Calculations on an In atom (with a share of the trapped electrons; neighbours O at 2.13, 2.15 and 2.16 Å; nearest metal Zn at 2.51 Å; 2.85 Å from the defect) at interstitial H (charge -1; as a hydroxyl; nearest metals Ga at 2.4 Å, In at 2.5 Å, Zn at 2.7 Å, In at 2.9 Å and In at 3.0 Å) in low-density a-InGaZnO4 (ρ = 4.75 g/cm³) with HSE06 ΔSCF on r2SCAN geometries (remark: not checked against measurements; a learned potential made the glass; metals trap two of the electrons, and in HSE06 such forms are almost never as stable as charge +1; without the cell's charged background, about 0.2 eV higher per unit of positive charge) yield a core-electron binding energy shift ΔCEBE of In 3d from the In mean in the defect-free film of -0.67 eV.